| Formula | Case | Method | max. C-N bond length (adsorbate) [Å] | r(Al–Cl) within the adsorbate [Å] |
|---|---|---|---|---|
| Al(dmap)Cl adsorbed on Al-terminated Ni2Al3(10-11) | dmap: 1-dimethylamino-2-propoxide | rev-vdW-DF2 | 1.49 | 2.20 |